Simulation summary

the second transition state of Ta-O bond breaking during aqueous etching of Ta2O5 with HF (modeled by the TaO(OH)2-OTaO(OH)2 cluster) (3 further explicit waters, etchant at 1 mol/L, a path on which the metal first binds the new group; at this point: H transfer) was studied in B3LYP-D4/C-PCM, where its Ta–O(leaving group) distance equals 1.937 Å and its magnitude of the imaginary wavenumber equals 1231 cm^-1.
Within ωB97X-D3(BJ), the gas-phase protolysis Ta((CH3)3CN)(N(CH3)2)3 + HCOOH → Ta((CH3)3CN)(N(CH3)2)2(HCOO) + HN(CH3)2 is found to have a r(Ta–O) for the bond formed in the first product of 2.15 Å, a Ta-O Mayer BO (bond formed, product 1) of 0.88, a q_Ta (Hirshfeld, product 1) of 0.69 e, a d(H–N) of the new bond in the second product of 1.01 Å and a Mayer bond order of the second product's new hydrogen–nitrogen bond of 0.98.
the gas-phase reaction of tetracarbonyl(cyclopentadienyl)tantalum with HCOOH to form Ta(HCOO)(CO)4 and cyclopentadiene was studied in ωB97X-D3(BJ), where its r(Ta–O) for the bond formed in the first product equals 2.21 Å, its Ta-O Mayer BO (bond formed, product 1) equals 0.98, its q_Ta (Hirshfeld, product 1) equals 0.36 e, its d(H–C) of the new bond in the second product equals 1.11 Å and its Mayer bond order of the second product's new hydrogen–carbon bond equals 0.92.
Within B3LYP-D4/C-PCM, the third first-order saddle point for F⁻-induced rupture of the Ta-O bond in a TaO(OH)2-OTaO(OH)2 cluster representing Ta2O5, in aqueous solution (4 further explicit waters, etchant at 1 mol/L, a path on which the metal first binds the new group; at this point: Ta-O breaks) is found to have a Ta–O(leaving group) distance of 3.193 Å and a magnitude of the imaginary wavenumber of 75 cm^-1.